Compound, Space group, Case, Method, Result
RbScSe₂, P3̄m1, on the lattice of KScSe2, HSE06, theoretical smallest direct gap 2.823 eV
ordered Sr₀.₅Ca₀.₅O, R3̄m, -, evGW@r2SCAN, theoretical energy band gap 6.33 eV
KScTeSe, P1, -, PET-OMat-S (machine-learned potential), formation energy per atom -1.42 eV per atom
CaLi₂S₂, P3̄m1, -, r2SCAN+D3(BJ), effective mass of electrons 0.69 m₀